HSE06 + one-dimensional multiphonon theory gives the (V(Ge) + N(Ge)) complex in diamond-cubic Ge (space group #227) (total spin moment of 1 μB in the 0 charge state and 0 μB in the -1 charge state) (remark: the spin is unsure; depends on the cell's size; from an extrapolated curve; near or past the s-wave limit, so it only shows fast capture; such values missed their lab check badly, and real capture can be far faster) a σp(T = 300 K) for direct multiphonon capture of a hole at a defect of charge -1 of 4.5e-13 cm², a σp(T = 150 K) for direct multiphonon capture of a hole at a defect of charge -1 of 6.2e-13 cm², a σp(T = 450 K) for direct multiphonon capture of a hole at a defect of charge -1 of 3.3e-13 cm², a hole trapping coefficient at 300 K via direct multiphonon emission, trap charge state -1 prior to capture of 8.5e-06 cm³/s and a thermal activation energy of σp near 300 K, hole capture by the defect in charge state -1 of -0.02 eV.
PBE0-D3(BJ) gives the gas-phase reaction TiCp(NMe2)3 + HF → TiCpF(NMe2)2 + HNMe2 a size of the imaginary frequency along the reaction coordinate at the transition state of 123 cm⁻¹, an interatomic distance between fluorine and hydrogen in the transition state, for the bond that breaks of 1.335 angstrom, an interatomic distance between titanium and nitrogen in the transition state, for the bond that breaks of 2.143 angstrom, an interatomic distance between nitrogen and hydrogen in the transition state, for the bond that forms of 1.117 angstrom and an interatomic distance between titanium and fluorine in the transition state, for the bond that forms of 2.874 angstrom.
r2SCAN+rVV10 gives Gd-doped wurtzite AlN with Gd on 8.33% of cation sites (0 GPa, Al44Gd4N48 quasirandom supercell, single configuration) an ε⊥(0) relative to c at fixed strain of 8.57 and a low-frequency dielectric constant for E ∥ c, clamped cell of 10.30.
rev-vdW-DF2//r2SCAN+rVV10 predicts that the reaction O-H* + MoCl5 → O-MoCl4* + HCl at a full inhibitor layer of aniline (bound by aniline + OH* → C6H6N* + H2O; 4.2 per nm²), less one molecule per cell, on amorphous HfO2 with 6.7 OH per nm² (1.19 nm² cell) (remark: not checked against measurements; one patch of a glass that a learned potential made) has a transition-state energy relative to the separated reactants of -0.40 eV, an activation barrier from the adsorbed state of 0.76 eV and a ΔETS, inhibited minus uninhibited surface, each at its best site of 1.23 eV.
r2SCAN+rVV10 predicts that a free-standing (011) film of 8 cation layers cut from monoclinic (P21/c) Hf0.5Zr0.5O2 (Hf and Zr in alternate planes, 2×1 cell, bare) (remark: not checked against measurements) has an eff. coordination no., cation layer 1 from the surface, avg. of both faces of 5.25, an eff. coordination no., cation layer 2 from the surface, avg. of both faces of 6.45, an eff. coordination no., cation layer 3 from the surface, avg. of both faces of 6.8 and an eff. coordination no., cation layer 4 from the surface, avg. of both faces of 6.8.
rev-vdW-DF2//r2SCAN+rVV10 gives Mo(C6H6)2 adsorbed on clean Ru(0001) (A = 1.01 nm² per cell) (remark: this method missed its lab check on desorption; a structure isn't fully relaxed; crowded by its periodic images; the adsorbed molecule has a nearly broken bond) a molecular adsorption energy (negative if bound) of -3.97 eV.
r2SCAN+rVV10 on rescaled PBEsol geometries predicts that the open step along [11-2] on the (111) surface of NiSi2 (structure: fluorite (C1), reconstruction: none, terrace termination: full Si-Ni-Si layer, step height: one layer, vicinal surface: (132), terrace width: 7.6 Å, edge termination: third lowest in PBEsol energy at mid-range μ, least coordinated atom: Ni (CN 4), Si deficiency relative to bulk and terraces: 1 per period) (remark: this method missed its lab check) has a step-edge formation energy per repeat (Δμ at the centre of the window between the elemental limits) of 1358 meV, a step line energy at the midpoint of the chemical potential range bounded by the pure elements of 206.3 meV/Å, an E_step per period (Ni-rich, μ_Ni = μ of pure Ni) of 1087 meV and an E_step per period (Si-rich, μ_Si = μ of pure Si) of 1630 meV.
harmonic transition-state theory on RPBE//rev-vdW-DF2 predicts that the reaction cyclo[C(CH3)(SiH3)CHCHCHCH]* → (MeCp)* + SiH3* on Sc/Si-terminated ScSi(010) (axes c < a < b) (remark: the program warned about an electronic state; it probably has a faster way to split) has a log10(kf/s⁻¹) at 200 °C of 9.7, a log10(kf/s⁻¹) at 300 °C of 10.4, a log10(kf/s⁻¹) at 400 °C of 10.8, a log10(k_rev/s⁻¹) at 300 °C, per site at unit coverages of -2.3 and a common logarithm of the reaction probability per molecule striking the surface from the gas at 300 °C of -1.5.
r2SCAN-D4//PBE0-D3(BJ) gives the gas-phase reaction GaCl(OH)2 → GaCl(OH) + OH (remark: not checked against measurements) a bond dissociation energy at 298 K (as an enthalpy) of 403.9 kJ/mol.
DD-PBE0 predicts that the O-site N dopant in amorphous InGaZnO (In/Ga/Zn = 4/2/3) (at an O site with original Ga–O bonds of 1.89 and 1.92 Å and In–O bonds of 2.29 and 2.30 Å) (remark: a learned potential made the glass; not checked against measurements, and a related check on crystals missed; a single hole may be bound too weakly; one site in one model) has a correlation energy U of -0.37 eV.
HSE06-D3(BJ)//r2SCAN+rVV10 predicts that the reaction Al* + 3 F* + 3 SiCl4(g) → Al vacancy + AlCl3(g) + 3 SiFCl3(g) at a top Al atom (originally bonded to 5 F) on α-phase AlF3(11-20) (surface area of 1.39 nm² per cell) (remark: r2SCAN+rVV10 missed its lab check on which materials etch) has an overall energy of reaction per atom etched of 3.07 eV.
CCSD(T)//ωB97X-D3(BJ) predicts that gaseous WO(OH) (name: hydroxooxotungsten) (remark: not checked against measurements) has an ionization energy without geometry relaxation of 8.73 eV, an ionization energy (adiabatic) of 8.10 eV and an EA_vert of 1.39 eV.